Simulation summary

Cs2ScCoBr6 (P-3m1), (10-10) face, 19.7 Å thick film
functional: LDA
E_vac − E_CBM: 2.67 eV

CdTe (Pmmn), (100) face, 11.5 Å thick film
functional: HSE
ionisation energy: 5.92 eV
experiment: CdTe (F-43m): ionisation energy 5.7 eV

SrTaF7 (P21/m), (010) surface, 14.4 Å film
functional: HSE
theoretical energy gap: 7.55 eV

Ti2GaC MAX phase (P6_3/mmc)
functional: SOGGA
density of states within about 0.4 eV of the Fermi energy: 0.376 states/eV per atom

Au3Cu, (0001) film, about 12 Å thick ({0001} on the underlying hexagonal axes), with Pd for the outermost Au
functional: vdW-DF-cx
density of states within about 0.2 eV of the Fermi energy: 0.430 states/eV per atom

CaYAgAl (F-43m), (110) surface, 12.8 Å film
functional: r²SCAN
average nearest-neighbor distance ⟨d_NN⟩: 3.053 Å
distance between the top and bottom atomic planes of the slab: 10.85 Å
shortest nearest-neighbor distance: 2.925 Å

Rh3Pt5 (C2)
functional: WC
density of states within about 0.4 eV of the Fermi energy: 1.609 states/eV per atom

Yb2CN2O2 (P-3m1), substitutional B on the C site, 1 in every 4 substituted
functional: GGA-PBEsol
density of states within about 0.4 eV of the Fermi energy: 3.056 states/eV per atom

In2Ga2Al3P7 (R3m), neutral P vacancy defect (site 4 of 7), supercell of 42 atoms
functional: GGA-PBEsol
theoretical electronic gap between occupied and empty levels: 0.000 eV

Cu2CdGeSSe3 (Cm), (010) surface, 12.0 Å film
functional: HSE
average nearest-neighbor distance ⟨d_NN⟩: 2.329 Å
distance between the top and bottom atomic planes of the slab: 12.34 Å
shortest nearest-neighbor distance: 2.151 Å

La2AsSe (P4/mmm), neutral La vacancy (next to 2 As and 4 Se), 32-atom cell
functional: r²SCAN
density of states within about 0.4 eV of the Fermi energy: 0.320 states/eV per atom

ScCuOS (P4/nmm)
functional: MACE-MPA-0+D3(BJ) (machine-learned potential)
lowest optical phonon frequency at Γ (imaginary shown as negative): 57.86 cm-1

NiBi2 (Pa-3), (110) face, 4.6 Å thick film
functional: LDA
remark: doubtful: it includes the strain energy of another functional's geometry
surface energy σ: 0.53 J m-2

ZrSnS4, neutral S-on-Sn antisite in a sheet, 36-atom supercell, elemental reference states
functional: HSE
defect formation enthalpy ΔH_f: 3.23 eV

Nb2MoCu (P4/mmm), neutral Cu-on-Nb antisite, supercell of 32 atoms
functional: GGA-PBEsol
density of states within about 0.4 eV of the Fermi energy: 0.763 states/eV per atom

Ta2RuNiSi2 (R3m), (11-20) face, 10.2 Å thick film
functional: r²SCAN+rVV10
E_vac − E_CBM: 4.42 eV